r²SCAN+rVV10 predicts that C20H16Cl2N4O8Pt (space group P-1) has a cohesive energy with SOC of 4.79 eV/atom. r2SCAN gives monoclinic F5 Hf1 Li1 (space group C2/c) a cohesive energy with SOC of 5.49 eV/atom. r2SCAN predicts that triclinic O7 Ta1 Y3 (space group P1) has a cohesive energy with SOC of 7.21 eV/atom. r²SCAN+rVV10 predicts that triclinic C<sub>5</sub>H<sub>15</sub>Cl<sub>2</sub>NPW (space group P-1) has a cohesive energy with SOC of 4.02 eV/atom. r2SCAN predicts that ScTaO4 (space group C2/c) has a cohesive energy with SOC of 7.24 eV/atom. r²SCAN+rVV10 gives trigonal H2 Hf1 O6 P2 (space group P-3m1) a cohesive energy with SOC of 5.56 eV/atom. r2SCAN predicts that Na2Pt3O8 (space group C2/m) has a cohesive energy with SOC of 4.02 eV/atom. r2SCAN predicts that trigonal Ca1 O6 W1 Zr1 (space group P-31c) has a cohesive energy with SOC of 6.64 eV/atom. r²SCAN+rVV10 predicts that triclinic C<sub>8</sub>H<sub>20</sub>Cl<sub>2</sub>N<sub>2</sub>O<sub>3</sub>Pt (space group P-1) has a cohesive energy with SOC of 4.13 eV/atom. r2SCAN predicts that CaTaO2N (space group P21/c) has a cohesive energy with SOC of 6.63 eV/atom. r2SCAN gives tetragonal Al2 Co1 Fe2 Ir1 Ti2 (space group P-4m2) a cohesive energy with SOC of 5.20 eV/atom. r2SCAN predicts that HfF4 (space group I41/amd) has a cohesive energy with SOC of 5.93 eV/atom. As measured, HfF4 (C2/c) has a cohesive energy of 5.97 eV per atom (heats of formation). r2SCAN gives trigonal Hf1 O6 Pt2 (space group P-31m) a cohesive energy with SOC of 5.34 eV/atom. r2SCAN predicts that Li2CuTaS4 (space group Pmn21) has a cohesive energy with SOC of 4.41 eV/atom. r²SCAN+rVV10 predicts that orthorhombic K3 S4 Ta1 (space group Pnma) has a cohesive energy with SOC of 4.34 eV/atom. r²SCAN+rVV10 gives trigonal Cl6 Na1 Pt1 Rb1 (space group P312) a cohesive energy with SOC of 3.08 eV/atom. r2SCAN predicts that rhombohedral N8 Na3 Ta3 W1 (space group R-3m) has a cohesive energy with SOC of 5.69 eV/atom. r2SCAN gives Na2Ta2(P2O7)3 (space group P63/m) a cohesive energy with SOC of 5.70 eV/atom. r2SCAN predicts that triclinic Ca1 Hf7 O15 (space group P-1) has a cohesive energy with SOC of 7.48 eV/atom. r²SCAN+rVV10 predicts that C8H12Cl3N5Os (space group C2/c) has a cohesive energy with SOC of 4.49 eV/atom. r2SCAN gives monoclinic K1 La2 O6 Ta1 (space group C2/m) a cohesive energy with SOC of 6.66 eV/atom. r2SCAN predicts that tetragonal K2 O4 Pt1 Rb1 (space group I-4m2) has a cohesive energy with SOC of 3.60 eV/atom. r2SCAN gives LiPt(SO4)2 (space group C2/m) a cohesive energy with SOC of 4.24 eV/atom. r2SCAN gives orthorhombic Cu2 K1 S4 Ta1 (space group Ama2) a cohesive energy with SOC of 4.49 eV/atom.